- In₃Se₂S₂ (#12): anisotropic Eliashberg theory in r2SCAN T_c (anisotropic Eliashberg, r2SCAN, any SOC correction included) 3.0 K
- K₂HgSnTe₄ (#121): HSEsol E_form -0.7 eV atom⁻¹
- RbMg₄P₃ (#166), (0001) surface: r2SCAN+rVV10 ionization potential 1.5 eV
- Y₂Sc₃Rh₂ (#15): DFT (r2SCAN) calculated density 5.34 g/cm³, decomposition energy ΔE_d (compound minus competing phases) 14 meV per atom, DOS at E_F 1.04 per eV per atom
- YNiGa (Pnma): r2SCAN with spin-orbit coupling E_g (r2SCAN+SOC) 0.00 eV
- zinc-blende CdTe: r2SCAN+rVV10 lattice contribution to the thermal conductivity along a at 300 K (Boltzmann transport, r2SCAN functional) 5.58 W m-1 K-1, r2SCAN lattice thermal conductivity κ_L in the b direction at 300 K from the phonon Boltzmann equation 5.58 W m-1 K-1, lattice thermal conductivity along the c axis at 300 K (BTE, r2SCAN) 5.58 W m-1 K-1, r2SCAN BTE mean free path Λ_50 at 50% thermal conductivity accumulation at 300 K 158.0 nm, mean κ_lat at 300 K with no phonon–isotope scattering (r2SCAN phonon BTE) 5.72 W m-1 K-1, four-phonon contribution to the total scattering rate of heat-carrying phonons at 300 K (BTE, r2SCAN) 35.1 % [experiment: thermal conductivity 5.85 W/(m K) (sphalerite, 300 K), thermal conductivity 0.06 W/(cm K) (zincblende)]
- Zr₂TlN MAX phase: hybrid DFT (HSE06) average volume per atom 17 A^3/atom
- Ni2TiO4 (Fd-3m): DFT (r2SCAN) (remark: the magnetic order is undecided) magnetic moment per atom 0.6 μB per atom
- CaCu2Si (P21/c): DFT (r2SCAN) magnetic moment per atom 0.0 μB per atom
- Lu₄Hf₃O₁₂ (#2): DFT (r2SCAN) average volume per atom 13 A^3/atom
- Sc3ZrCu2 (Fd-3m): Meep, on r2SCAN+rVV10 extinction ratio of the wire-grid polariser at a wavelength of 248 nm 24.2 dB, WGP transmission T (λ = 248 nm) 45 %
- Cu₂ZnGeTe₃S (#8): r2SCANh average volume per atom 25 A^3/atom
- CsAcNb₂O₇ (#123), temperature: 300: DFT-PBEsol PBEsol phonon thermal conductivity in the c direction at 300 K from the Boltzmann transport equation 0.73 W m-1 K-1
- Ca(N₃)₂ (#70): r2SCAN+rVV10 average volume per atom 13 A^3/atom
- Er₃TlN (#221), (210) surface: DFT (r2SCAN) E_surf 1.5 J m-2
- ZnBeO₂ (#33): r2SCAN, harmonic minimum optical phonon frequency at q = 0 (r2SCAN, imaginary given as negative) 128 1/cm, max. phonon frequency at q = 0 (r2SCAN, without NAC) 816 1/cm, lowest r2SCAN phonon frequency at zone-boundary points q = G/2 (negative if imaginary) 99 1/cm, wavenumber of the largest imaginary mode at the r²SCAN level (written as negative, 0 if absent) 0 1/cm, max. phonon freq. (r2SCAN) 917 1/cm, average phonon frequency (r2SCAN) 464 1/cm